Computed values

| Compound | Symmetry | System | Method | Remark | Result |
|---|---|---|---|---|---|
| tetragonal CdHg2Ti | #123 | neutral antisite titanium on the mercury sublattice, periodic cell with 32 atoms | SOGGA | - | average DOS within approximately ±0.4 eV of the Fermi level 0.860 states/eV per atom; spin polarization P close to the Fermi level -1.28 %; total magnetization of the cell 6.277 μ_B; maximum local spin moment 0.826 μ_B |
| BaSi2 | P6/mmm | Rb substituting for Ba, 1 in 12 | r2SCAN meta-GGA | - | average DOS within approximately ±0.4 eV of the Fermi level 0.505 states/eV per atom |
| monoclinic Al2As4In5Sb3 | #8 | neutral antimony vacancy (next to 1 Al and 3 In), 28-atom simulation cell, with respect to the elemental phases | DFT (PBEsol) | doubtful: it relaxed to a cell whose proportions differ from the given one's by over 8% | formation energy E_f 2.27 eV |
| cubic palladium diselenide(001) surface | #205 | 6.2 Å thick | DFT-LDA | doubtful: it includes the strain energy of another functional's geometry | γ_surf 0.69 J/m^2 |
| orthorhombic ordered EuSe0.5S1.5 | #44 | - | DFT (PBEsol) | - | E_f -1.49 eV per atom |
| W2TiMoTe8 | P-6m2 | neutral Te vacancy (site 4 of 4), 36-atom cell | r2SCAN+rVV10+SOC | - | average DOS within approximately ±0.4 eV of the Fermi level 0.140 states/eV per atom |
| tetragonal sodium tetraiodoaluminate(100) surface | #82 | 10.7 Å thick | HSE06 hybrid DFT | - | avg. NN distance r_NN 2.636 angstrom; slab thickness between the outermost nuclei 9.892 angstrom; min. internuclear distance 2.520 angstrom |
| hexagonal Al3LaNi2 | #191 | yttrium atom occupying a lanthanum lattice site, 1 of 9 replaced | HISS | - | average DOS within approximately ±0.4 eV of the Fermi level 0.452 states/eV per atom |